| Crystal | Symmetry | Case | Theory | Remark | Result |
|---|---|---|---|---|---|
| Si₃I₃Br₄ | P1̄ | - | r2SCAN+D4 | - | density 3.50 g/cm³ |
| corrugated-layer lithium iron dioxide | - | - | r2SCAN+U | - | computed least direct gap 2.44 eV |
| MnSiN2 | Pna21 | transition: Néel | r2SCAN linear response | - | mean-field Néel temperature by linear response 892 K; Curie-Weiss temperature by linear response -1094 K; magnon bandwidth by linear response 99 meV; magnon speed by linear response 32.6 km/s |
| Ca3O(CN2)2 | P-3m1 | - | r²SCAN | without LO-TO splitting | top optical phonon 2243 cm⁻¹ |
| lithium nickel dioxide | P2₁/c | - | r2SCAN+U+rVV10 | - | volume 8.3 Å³ per atom |
| LiCuF₆ | R3̄ | - | r²SCAN | - | computed band gap 1.12 eV |
| LiSnP | R-3m | - | rev-vdW-DF2 | - | volume 20.8 Å³ per atom |
| FeCrO₃ | R3̄ | - | GGA-PBE | - | net moment 0.40 μB per atom |
| B4C | Cm | - | GGA-PBE | - | volume 7.3 Å³ per atom |
| HfZrBr₄F₂ | P2/m | - | r2SCAN+rVV10 | - | energy of formation -2.31 eV per atom |
| CaCr₂Te₄ | Imma | - | r²SCAN | - | density 5.44 g/cm³; cohesive energy 3.39 eV/atom; states at Fermi level 0.066 per eV per atom |
| Fe₅Nb₂O₁₂ | R3 | - | r2SCAN+rVV10 | - | energy of formation -2.09 eV per atom |
| elpasolite Cs₂NaCeF₆ | - | - | HSE | - | computed least direct gap 4.27 eV; density 4.47 g/cm³ |
| RbCr5Te8 | C2/m | - | r²SCAN | - | volume 27.9 Å³ per atom |
| SbAs₃ | R3 | - | r2SCAN+rVV10 | - | computed least direct gap 1.14 eV |
| Ni3Sb4O6F6 | I-43m | - | GGA-PBE | - | largest atomic moment 1.54 μB; magnetisation 0.00 T; lead of parallel spins over the best other order -147 meV per magnetic atom |
| AuIrF₈ | C2 | - | r²SCAN | - | density 5.99 g/cm³; energy above competing phases 51 meV/atom; cohesive energy 3.16 eV/atom |
| NaLiGa₂Te₄ | I4̄ | - | r²SCAN | - | energy of formation -0.72 eV per atom |
| CsRbPb₂I₆ | Fm3̄m | - | r2SCAN+rVV10 | - | net moment 0.00 μB per atom |
| Sr2Rh5B4 | Fmmm | - | r²SCAN | - | computed band gap 0.00 eV |
| tricalcium dibismuthide | P3̄m1 | - | r2SCAN+rVV10 | - | net moment 0.00 μB per atom |
| L12 TaCo₃ | Pm3̄m | ISPIN = 1 | r²SCAN | - | bulk modulus 272 GPa |
| Fe₂ReO₆ | P4₂/mnm | - | r²SCAN | - | net moment 0.00 μB per atom |
| Ti₄Mn₆NiSi | P3̄m1 | - | r²SCAN | - | net moment 1.09 μB per atom |